| Crystal | Space group | Case | Functional | Remark | Result |
|---|---|---|---|---|---|
| tetragonal Ba2IrO4 | I4/mmm | - | SCAN+rVV10 | - | DOS within ~0.2 eV of EF 0.498 states/eV per atom |
| monoclinic Y2PdGe | P21/m | (110) surface plane, film thickness 10.0 Å | PBEsol | - | DOS within ~0.2 eV of EF 0.873 states/eV per atom |
| tetragonal Ir3CuZn4 | I4/mmm | (100) surface plane, film thickness 8.4 Å | r²SCAN+SOC | - | DOS within ~0.2 eV of EF 0.522 states/eV per atom |
| cubic WRuGe2 | Fm-3m | - | r²SCAN+D3(BJ)-ATM | - | DOS within ~0.2 eV of EF 1.115 states/eV per atom; avg. Fermi velocity vF 3.610 10⁵ m/s |
| Hf2Ni4ZnGa | - | (10-10) thin film, approximately 10 Å thick, with Pd on the outermost Ni sites | r²SCAN | - | DOS within ~0.2 eV of EF 0.496 states/eV per atom |
| monoclinic Sr2ZnGeN | P21/m | (010) surface plane, film thickness 9.4 Å | r²SCAN | - | DOS within ~0.2 eV of EF 0.700 states/eV per atom |
| Heusler HfPd2Al | Fm-3m | (110) surface, 9.0 Å film | MGGAC | - | DOS within ~0.2 eV of EF 0.544 states/eV per atom |
| tetragonal Hf4CN3 | P4/mmm | (110) surface plane, film thickness 6.8 Å | r²SCAN | doubtful | DOS within ~0.2 eV of EF 0.189 states/eV per atom |
| tetragonal Y4ScSe4 | I4/m | (110) surface plane, film thickness 6.2 Å | PBEsol | - | DOS within ~0.2 eV of EF 0.954 states/eV per atom |
| orthorhombic Ti2Al | Pnma | (100) surface plane, film thickness 10.2 Å | r²SCAN | - | DOS within ~0.2 eV of EF 0.987 states/eV per atom |
| Hf3TiP4 | P3m1 | (11-20) surface, 9.0 Å film | PBEsol | - | DOS within ~0.2 eV of EF 0.536 states/eV per atom |
| Ba3Ga2Ge2 | Immm | (010) surface, 12.4 Å film | PBEsol | - | DOS within ~0.2 eV of EF 0.636 states/eV per atom |
| BaSnBi2 | - | (001) thin film, thickness ≈ 9 Å, indices referred to the ordered cell, P substituted for the outermost Bi | PBEsol+D3(BJ) | doubtful: the cells may differ in a second way, such as a distortion that only some of them made, so their differences needn't come from the stated change | DOS within ~0.2 eV of EF 0.613 states/eV per atom |
| orthorhombic La3Bi2Te | Immm | (010) surface plane, film thickness 9.8 Å | PBEsol | doubtful | DOS within ~0.2 eV of EF 0.355 states/eV per atom |
| HfNb2Se6 | C2/m | sheet, 2 layers | rVV10 | - | DOS within ~0.2 eV of EF 0.615 states/eV per atom |
| L12 TiIr3 | Pm-3m | (311) surface, 5.8 Å film | r²SCAN+SOC | - | DOS within ~0.2 eV of EF 0.892 states/eV per atom |
| tetragonal LaPd4Sn6 | I-42m | (001) surface plane, film thickness 5.0 Å | r²SCAN+D3(BJ) | doubtful | DOS within ~0.2 eV of EF 0.551 states/eV per atom |
| CaAg2Sn | Pmmn | - | HSE06 | - | DOS within ~0.2 eV of EF 0.154 states/eV per atom |
| hexagonal BaMg3 | P63/mmc | (0001) surface plane, film thickness 10.7 Å | PBEsol | - | DOS within ~0.2 eV of EF 1.025 states/eV per atom |
| rhombohedral La2PtAl6Si4 | R-3m | (10-11) surface plane, film thickness 10.8 Å | HSE06 | - | DOS within ~0.2 eV of EF 0.238 states/eV per atom |
| Hf2Se | - | (0001) film, about 12 Å thick, with Sn for the outermost Hf | r²SCAN | - | DOS within ~0.2 eV of EF 0.358 states/eV per atom |
| tetragonal Y2ScAg | P4/mmm | (110) surface plane, film thickness 4.9 Å | PBEsol | - | DOS within ~0.2 eV of EF 1.764 states/eV per atom |
| trigonal Sc3Rh2 | P-3m1 | (0001) surface plane, film thickness 16.6 Å | LDA | - | DOS within ~0.2 eV of EF 0.774 states/eV per atom |
| NiCu2Zn3 | P-3m1 | (10-10) surface, 7.1 Å film | BEEF-vdW | - | DOS within ~0.2 eV of EF 0.409 states/eV per atom |
| orthorhombic TaNb2Ge6 | C222 | - | rev-vdW-DF2 | - | DOS within ~0.2 eV of EF 0.414 states/eV per atom |
| SrCaPdGa | Amm2 | (110) surface, 10.7 Å film | r²SCAN+SOC | - | DOS within ~0.2 eV of EF 0.643 states/eV per atom |
| tetragonal Y2ZrSb3 | I4/mmm | (110) surface plane, film thickness 12.0 Å | r²SCAN | - | DOS within ~0.2 eV of EF 0.324 states/eV per atom |
| tetragonal Ta3Ru4Al | P4/mmm | (110) surface plane, film thickness 6.5 Å | PBEsol | - | DOS within ~0.2 eV of EF 0.720 states/eV per atom |
| tetragonal Sc4TiN5 | I4/mmm | (110) surface plane, film thickness 4.4 Å | HSE06 | - | DOS within ~0.2 eV of EF 0.162 states/eV per atom |
| tetragonal Sc4WRu5 | P4/mmm | - | r²SCAN | - | DOS within ~0.2 eV of EF 0.517 states/eV per atom |
| hexagonal Mn4GaC2As | P-6m2 | - | r²SCAN | - | DOS within ~0.2 eV of EF 0.379 states/eV per atom; near-EF spin polarization -36.77 %; largest atomic spin magnetic moment 2.367 μ_B |
| VW | - | (100) thin film, film thickness ~8 Å | r²SCAN | doubtful | DOS within ~0.2 eV of EF 0.882 states/eV per atom; near-EF spin polarization 39.61 %; largest atomic spin magnetic moment 1.797 μ_B |